r2SCAN predicts that Sc3In3HfSe8 [R-3m] has a volume per atom of 27 Å³/atom.
r2SCAN gives Cu$_{4}$S$_{3}$O [I-42m, No. 121] a volume per atom of 16 Å³/atom.